Task: estimate the r²SCAN result for the neutral copper vacancy (site 3 of 3) in Cu12Ca in C2/m (26-atom simulation cell).
Answer: mean outward relaxation of the nearest neighbours around the defect 0.007 Å and largest displacement magnitude among host-lattice atoms 0.129 Å

Q: What does HSE06 give for GaNiRh2Sc4 in R-3m (remark: doubtful: it includes the strain energy of another functional's geometry)?
A: The ΔEf is -0.88 eV atom⁻¹.

Task: estimate the HSE06 result for a cadmium-for-mercury substitution (3-fold site) in HgBaSe2 in Pmc21 (Cd doping level: 25%).
Answer: cell parameter a 4.413 Å, b-axis length 15.02 Å, c 7.680 Å, avg. dopant–NN distance (3 neighbors) 2.637 Å and relative change in mean atomic volume -0.169 %

Q: What does HSE06 give for a zirconium-for-scandium substitution in AlCuSc2 in P4/mmm (Zr doping level: 2.78%)?
A: The density of states N(E) averaged over approximately EF ± 0.4 eV is 0.494 states/eV per atom.